Calculated properties

r2SCAN meta-GGA predicts that Sc<sub>8</sub>Se (11-20) (No. 189) (outermost layer a half-occupied layer of Sc, subsurface 2 Sc) has a work function of 3.21 eV.
r2SCAN meta-GGA predicts that MnRhSi (101) (No. 62) (outermost layer MnSi, subsurface Mn) has a work function of 4.33 eV.
r2SCAN meta-GGA gives GaIn<sub>4</sub>Zn (101) (No. 97) (outermost layer In, subsurface Zn) a work function of 4.06 eV.
r2SCAN meta-GGA predicts that the (010) surface of CuIrO4 (Cmmm) (ending in O over CuIrO2) has a work function of 7.21 eV.